Computed values

Calculations on SnSi11 (C222) (+1.5% biaxial strain in the (001) plane) with PBEsol (remark: doubtful) yield a strain energy Es of 4.962 meV/atom. With MACE-MPA-0 (machine-learned potential), we obtain for Re3Co3Pt2 (P-6m2) (+2.25% shear strain between [11-20] and [0001]) a strain energy Es of 2.061 meV/atom and a shear stress σs of 2.169 GPa.